Calculated properties

LDA run on orthorhombic HfSiO4(010) in Cmmm, No. 65, 13.0 Å thick film (remark: doubtful: it includes the strain energy of another functional's geometry) finished: surface energy γ = 1.65 J m-2
PBEsol run on cubic Cs2SiF6(110) in Fm-3m, No. 225, 6.3 Å thick film finished: surface energy γ = 0.15 J m-2
PBE+D3(BJ) run on rhombohedral GaAlO3(11-20) in R-3, No. 148, 4.9 Å thick film (remark: doubtful: it includes the strain energy of another functional's geometry) finished: surface energy γ = 1.89 J m-2
PET-OMat-S (machine-learned potential) run on zinc-blende GaP in F-43m, (110) surface, 15.4 Å film finished: surface energy γ = 0.74 J m-2; vs expt.: surface energy = 1.9 J/m² (zinc-blende, (110) face)
PBEsol run on monoclinic Ca4CTeI2(010) in C2/m, No. 12, 10.4 Å thick film (remark: doubtful: it includes the strain energy of another functional's geometry) finished: surface energy γ = 0.56 J m-2
PET-OMAD-S (machine-learned potential) run on hexagonal ZrMoP2(11-20) in P-6m2, No. 187, 9.9 Å thick film finished: surface energy γ = 2.19 J m-2
PET-OMat-S (machine-learned potential) run on tetragonal Sc4InN5(110) in I4/mmm, No. 139, 6.8 Å thick film finished: surface energy γ = 1.03 J m-2
r2SCAN run on rhombohedral Al2NP(11-20) in R-3m, No. 166, 7.8 Å thick film (remark: doubtful: it includes the strain energy of another functional's geometry) finished: surface energy γ = 0.77 J m-2
r2SCAN+D3(BJ) run on KO3Cl phase II in R3m, (11-20) surface, 11.4 Å film finished: surface energy γ = 0.27 J m-2
MEAM (force field) run on L12 FePd3(111), 4.5 Å thick film finished: surface energy γ = 1.77 J m-2
PET-MAD-S 1.6 (machine-learned potential) run on theta-Al2O3 in C2/m, (001) surface, 5.5 Å film finished: surface energy γ = 1.16 J m-2; vs expt.: Al2O3 (phase not stated): mean surface energy = 0.905 J/m² (polycrystal)
revPBE+D3(BJ) run on B1 InN(001), 11.6 Å thick film finished: surface energy γ = 1.35 J m-2
PBEsol run on orthorhombic InCl(001) in Cmcm, No. 63, 6.7 Å thick film finished: surface energy γ = 0.19 J m-2
PBEsol run on trigonal MgSiAs2(11-20) in P3m1, No. 156, 10.1 Å thick film finished: surface energy γ = 0.31 J m-2
PBEsol run on GaN(10-10), 5.6 Å thick film (remark: doubtful: it includes the strain energy of another functional's geometry) finished: surface energy γ = 1.55 J m-2
PBE+D3(BJ) run on corundum-type In2O3 in R-3c, (0001) surface, 9.8 Å film (remark: doubtful: it includes the strain energy of another functional's geometry) finished: surface energy γ = 1.35 J m-2
PBEsol run on monoclinic SnPb3Se2Te2(100) in C2/m, No. 12, 21.6 Å thick film finished: surface energy γ = 0.39 J m-2
PBEsol run on orthorhombic La3Sc(100) in Imm2, No. 44, 3.6 Å thick film finished: surface energy γ = 1.04 J m-2
PBE+rVV10L run on delta1-MoN(11-20), 5.7 Å thick film (remark: doubtful: it includes the strain energy of another functional's geometry) finished: surface energy γ = 2.26 J m-2
PET-OMat-S (machine-learned potential) run on MnZn in Pm-3m, (110) surface, 6.2 Å film finished: surface energy γ = 1.40 J m-2
MEAM (force field) run on monoclinic Ni3Al4(001) in C2/m, No. 12, 9.1 Å thick film finished: surface energy γ = 1.25 J m-2
PBE run on rhombohedral TiVC2(11-20) in R-3m, No. 166, 7.5 Å thick film finished: surface energy γ = 3.22 J m-2
SevenNet-l3i5 (machine-learned potential) run on Sr2HfZrO6 in I4/m, (100) surface, 8.7 Å film finished: surface energy γ = 1.11 J m-2
PBE run on rutile (TiO2), (100)-oriented surface, 13.9 Å thick film finished: surface energy γ = 0.59 J m-2; vs expt.: TiO2 (rutile, P42/mnm): mean surface energy = 2.2 J/m² (surface enthalpy)